Computed values

1. gas-phase bond fission of BHFCl yielding BHF + Cl: ωB97M-V//ωB97X-D3(BJ) (remark: not checked against measurements) bond dissociation energy at 0 K 5.39 eV
2. the gas-phase dissociation CF3CH2OCF2CHF2 → CHF2CF2OCH2 + CF3, parent molecule: 1,1,2,2-tetrafluoroethyl 2,2,2-trifluoroethyl ether: PBE0-D3(BJ)//ωB97X-D3(BJ) (remark: not checked against measurements) bond dissociation energy at 0 K 3.88 eV
3. reaction V(NH₂)₃(g) → V(NH₂)₂(g) + NH₂(g): CCSD(T)//ωB97X-D3(BJ) (remark: not checked against measurements) bond dissociation energy at 0 K 3.57 eV
4. gas-phase dissociation MoO2Cl(OMe) → MoO2(OMe) + Cl: r²SCAN-D4//ωB97X-D3(BJ) (remark: not checked against measurements) bond dissociation energy at 0 K 4.46 eV
5. reaction CF₃CH₂CH₃(g) → CF₃(g) + C₂H₅(g), parent molecule: 1,1,1-trifluoropropane: B2GP-PLYP-D3(BJ)//ωB97X-D3(BJ) (remark: not checked against measurements) bond dissociation energy at 0 K 4.21 eV
6. gas-phase dissociation MoCp2(OMe) → MoCp2 + OCH3: r²SCAN-D4//ωB97X-D3(BJ) (remark: not checked against measurements) bond dissociation energy at 0 K 2.66 eV
7. gas-phase dissociation C6H5I → C6H4I (SMILES Ic1[c]cccc1) + H, parent molecule: iodobenzene: CCSD(T)//ωB97X-D3(BJ) (remark: not checked against measurements) bond dissociation energy at 0 K 4.82 eV
8. the gas-phase dissociation CF3CH=CHF → CF3CCHF + H, parent molecule: (E)-1,3,3,3-tetrafluoropropene: r²SCAN-D4//ωB97X-D3(BJ) (remark: not checked against measurements) bond dissociation energy at 0 K 4.75 eV